rev-vdW-DF2 run on reaction Ti(CH3CH(CH3)O)* + H* → Ti* + CH3CH(CH3)OH* on Si/Ti-terminated C54-TiSi2(131) (axes a < b < c) (remark: the saddle is only one stage's, and another may be higher; DFT didn't follow the whole path) finished: Ti–O distance in the transition state, breaking bond = 3.15 Å, length of the forming O-H bond in the transition state = 0.98 Å, abs(ν_imag) at the TS, rigid slab = 77 1/cm, net Bader charge on the adsorbate in the activated complex = 0.90 e, ZPE correction to Ea,fwd = 0.12 eV